[r2SCAN+D3(BJ)] TiCl2 (titanium dichloride) (space group R3m, no. 160), two-dimensional (2D) nanosheet, 2-layer: cleavage energy = 0.34 J/m²
[r2SCAN+rVV10] NbO2I (space group Pnma, no. 62), two-dimensional (2D) nanosheet, 2-layer: cleavage energy = 0.25 J/m²